Computed values

r2SCAN run on YMn2GaGe in I4mm, (001) surface finished: specific surface energy = 1.6 J m⁻²
r2SCAN+rVV10 run on (120) KNbMoO6 surface in P41 (remark: perhaps lowered by a distortion) finished: specific surface energy = 0.8 J m⁻²
PBEsol run on (11-20) Bi3ZrIr4O14 surface in R-3m finished: specific surface energy = 1.3 J m⁻²
r2SCAN+rVV10 run on (10-10) MoMnRh6 surface in P-6m2 finished: specific surface energy = 2.8 J m⁻²
r2SCAN+U+rVV10 run on Cs4MnCl6 in P4/mnc, (201) surface (remark: perhaps lowered by a distortion) finished: specific surface energy = 0.3 J m⁻²
r2SCAN+rVV10 run on LiCdBi in Pnma, (101) surface (remark: perhaps lowered by a distortion) finished: specific surface energy = 0.4 J m⁻²
r2SCAN run on (112) WNiBe surface in Pnma, treated as non-magnetic finished: specific surface energy = 3.2 J m⁻²
r2SCAN+rVV10 run on HBO2 in Pca21, (100) surface finished: specific surface energy = 0.5 J m⁻²
r2SCAN run on (130) Ti6Fe24AlSi17 surface in Immm, treated as non-magnetic finished: specific surface energy = 2.5 J m⁻²
r2SCAN run on rutile NbO2 in P42/mnm, (100) surface finished: specific surface energy = 1.2 J m⁻²
r2SCAN run on (210) cubic LaCuO3 surface finished: specific surface energy = 1.4 J m⁻²
r2SCAN run on (012) Sc2Te3 surface in Fddd finished: specific surface energy = 0.5 J m⁻²
r2SCAN run on TeO3 in C2, (13-1) surface (remark: may be polar) finished: specific surface energy = 0.6 J m⁻²
r2SCAN+rVV10 run on Cd8Te7Se in F-43m, (331) surface finished: specific surface energy = 0.5 J m⁻²
r2SCAN run on Cr6GaGe in Pm-3, (100) surface finished: specific surface energy = 1.6 J m⁻²
r2SCAN run on (110) NiSi2 surface in Fm-3m, treated as non-magnetic finished: specific surface energy = 1.2 J m⁻²
r2SCAN run on (532) Ta4H3 surface in I-43d finished: specific surface energy = 2.2 J m⁻²
r2SCAN run on (11-2) Sr4Ru2TeO12 surface in C2/m (remark: may be polar) finished: specific surface energy = 0.8 J m⁻²
r2SCAN+rVV10 run on (10-17) ScHfMnCo3 surface in R3m finished: specific surface energy = 2.5 J m⁻²
r2SCAN run on W2MnB2 in P4/mbm, (110) surface finished: specific surface energy = 3.6 J m⁻²
r2SCAN run on (110) Sr2BeSi2O7 surface in P-421m finished: specific surface energy = 1.2 J m⁻²
PBEsol run on MnPd4Ag in P4/mmm, (100) surface finished: specific surface energy = 1.8 J m⁻²
r2SCAN run on (01-12) MgZr2CN2 surface in P-3m1 finished: specific surface energy = 1.4 J m⁻²
r2SCAN run on (11-20) NaBaAsO4 surface in P3m1 finished: specific surface energy = 0.6 J m⁻²
r2SCAN run on (023) NbCr2C2 surface in Cmcm finished: specific surface energy = 2.0 J m⁻²
r2SCAN run on (01-11) Rb8C2I3Br3 surface in R-3m finished: specific surface energy = 0.2 J m⁻²
r2SCAN run on ZrMo2O8 in C2/c, (11-1) surface finished: specific surface energy = 0.6 J m⁻²
r2SCAN run on KFeO2 in R3, (3-2-12) surface (remark: perhaps lowered by a distortion) finished: specific surface energy = 0.7 J m⁻²
r2SCAN run on (11-20) MnIr3 surface in P63/mmc finished: specific surface energy = 2.7 J m⁻²
r2SCAN+rVV10 run on (11-2) NaCdInSb2 surface in P2/m finished: specific surface energy = 0.4 J m⁻²
r2SCAN run on (1-10) ZnGe2(NH3)2(CH3)2SeS3 surface in P1 finished: specific surface energy = 0.2 J m⁻²
r2SCAN run on (211) BaSrRuNbO6 surface in F-43m finished: specific surface energy = 1.5 J m⁻²